[PET-OMat-S (machine-learned potential)] FeLaCN (space group No. 129): volume = 12.2 Å³ per atom
[r²SCAN+SOC] barium zirconium tungsten nitride BaZrWN4 (space group No. 11), (100) facet, 10.9 Å thick: electron affinity = 3.09 eV
[r2SCAN] Ca6AgGa5 intermetallic (space group No. 65): volume = 24.4 Å³ per atom
[PET-OMat-S (machine-learned potential)] Ti4Mn16AlGa3 intermetallic (space group No. 215) (remark: doubtful: the cell and its end members may not have kept one structure): energy of mixing from TiMn4Al and TiMn4Ga in the F-43m structure = -0.486 meV/atom
[PET-OMat-S (machine-learned potential)] Co4Cu3 intermetallic (space group No. 166), (11-20) facet, 6.2 Å thick: surface energy = 2.14 J/m²
[r2SCAN] Y8SbTe4Se3 (space group No. 166), phosphorus on the tellurium site (site 1 of 2), 1 out of 8: lattice constant a = 8.463 Å, lattice constant c = 20.82 Å, mean distance from the doped site to its 6 nearest neighbours = 2.802 Å, change in volume per atom = -1.883 %
[HSE06] YZn2Al2 intermetallic (space group No. 139): formation energy = -0.44 eV per atom
[HSE03] Cs2GeBr6 (space group No. 225), (110) facet, 15.1 Å thick: calculated smallest direct gap = 2.011 eV